Computed values

Task: estimate the PET-OMAD-S (machine-learned potential) result for a neutral Si vacancy (site 1 of 3) in Ca2TaPt3Si4 (P-4m2) (40-atom cell, from the pure elements).
Answer: formation energy E_f 1.50 eV

Task: estimate the PBEsol result for the point defect S_W^{0} (6-fold site) in a sheet of WSTe (36-atom host supercell).
Answer: ionization potential (IP) 4.74 eV

Q: What does PET-MAD-S 1.6 (machine-learned potential) give for Ga2GeTe (I-42d)?
A: The atomic volume is 26.4 Å³ per atom.

Task: estimate the PBEsol result for the point defect Sc_Pd^{0} (site 1 of 5) in Sc3NbPd12 (P4/mmm) (32-atom host supercell).
Answer: DOS near EF (about ±0.4 eV) 0.362 states/eV per atom